Computed values

Calculations on Ga₄SSe₂Te₃ (#8) with PBE+D3(BJ) yield a formation energy per atom of -0.3 eV atom⁻¹.
Calculations on D03 Fe3Ga (Fm-3m) with MACE-MPA-0 (machine-learned potential) yield a formation energy per atom of -0.1 eV atom⁻¹.
Calculations on LaNbO₃Pb₂S₃ (#25) with MACE-MPA-0 (machine-learned potential) yield a formation energy per atom of -1.6 eV atom⁻¹.
Calculations on TaW (#65) with DFT (PBEsol) yield a formation energy per atom of -0.1 eV atom⁻¹.
With PBE+D3, we obtain for Ga₄S₂SeTe₃ (#8) (remark: doubtful: it includes the strain energy of another functional's geometry) a formation energy per atom of -0.3 eV atom⁻¹.
With PBE+D3(BJ), we obtain for Al3PAs2 (P3m1) (remark: doubtful: it includes the strain energy of another functional's geometry) a formation energy per atom of -0.5 eV atom⁻¹.
With SevenNet-l3i5 (machine-learned potential), we obtain for Al₂InN₆Sc₃ (#25) a formation energy per atom of -1.2 eV atom⁻¹.
Calculations on a two-dimensional crystal of GeSb₂SeTe₃ (#160) (1L nanosheet) with rVV10 (remark: doubtful: it includes the strain energy of another functional's geometry) yield a formation energy per atom of 0.0 eV atom⁻¹.